When LaTiSb<sub>2</sub> in P4/nmm, No. 129 is calculated with r2SCAN+rVV10, the net moment is 0.00 μB/atom.

We ran r2SCAN+rVV10 on Ag<sub>3</sub>Cl<sub>4</sub>F in Cc, No. 9 and found that its net moment is 0.00 μB/atom.

When RbNpO<sub>2</sub>(CO<sub>3</sub>) in Pmn2<sub>1</sub>, No. 31 is calculated with r2SCAN, the net moment is 0.25 μB/atom.

When AcPtGeO<sub>6</sub> in P312, No. 149 is calculated with r2SCAN, the net moment is 0.11 μB/atom.

In the lab, FeVO3 (phase not stated) shows a saturation moment per atom of 0.03 μB (4.2 K, at 11 kG, weak net moment, vibrating coil magnetometer). We ran r2SCAN+U on FeVO<sub>3</sub> in P2<sub>1</sub>/c, No. 14 and found that its net moment is 0.00 μB/atom.

When AgCoIrF6 in P-31c is calculated with r2SCAN+U, the net moment is 0.00 μB/atom.

We ran r2SCAN on MnSc<sub>3</sub>Hf<sub>3</sub>N<sub>8</sub> in R-3m, No. 166 and found that its net moment is 0.00 μB/atom.

When NiPdPtIn in F-43m, No. 216 is calculated with r2SCAN, the net moment is 0.00 μB/atom.